Calculated properties

crystal; symmetry; system; functional; remark; result
SiO2 on Si0.75Ge0.25(001) strained to Si; -; "Si atom (bonded to 4 O at 1.60 to 1.63 Å; 3.1 Å from the defect's centre; 1.4 Å into the amorphous SiO2 from the interface) at interstitial H (charge -1; 3.3 Å into the amorphous SiO2 from the interface) in a stack"; HSE06 ΔSCF; "atoms' shifts narrowly missed their lab check; one small model of the interface; the alloy is an ordered stand-in; a bond of the stack has broken; the frozen core made Si's shifts 12% too large in test molecules; includes this model's interface dipole"; core-level Si 2p binding-energy shift (relative to the mean line inside the Si0.75Ge0.25 without the defect) 3.41 eV
ZrAl; #63; 0.2 at% Zr above stoichiometry; r2SCAN + transition-state theory with r2SCAN vibrations; "this method missed its lab check on diffusion in compounds; a lower path may exist"; "Arrhenius activation energy at 300 °C of the net-transport (not tracer) diffusivity of whole formula units (along c) 2.60 eV; log10 of the net-transport (not tracer) diffusivity of whole formula units in cm²/s at 100 °C (along c) -38.3; log10 of the net-transport (not tracer) diffusivity of whole formula units in cm²/s at 300 °C (along c) -26.0; log10 of the net-transport (not tracer) diffusivity of whole formula units in cm²/s at 400 °C (along c) -22.6; prefactor of the net-transport (not tracer) diffusivity of whole formula units (along c) 0.0007 cm²/s; activation volume of the net-transport (not tracer) diffusivity of whole formula units (along c) 0.60 atomic volumes"
wurtzite GaN with Mg on 16.7% of the cation sites and Si on 16.7% of the cation sites; -; (0001) film at 0% biaxial strain, one quasi-random Ga32Mg8Si8N48 cell, single domain; r2SCAN meta-GGA; the same calculation in r2SCAN+rVV10 missed its lab check; piezoelectric constant d33,f of a clamped film (along its normal) 2.39 pm/V
reaction Si3H8* + Br* → SiH3SiH2SiH2* + HBr* on Si-terminated ZrSi2(021) (axes c < a < b); -; -; harmonic transition-state theory on rev-vdW-DF2; this method missed its lab check on barriers; log10 of the backward rate constant in s⁻¹ (300 °C, per site at unit coverages) 3.3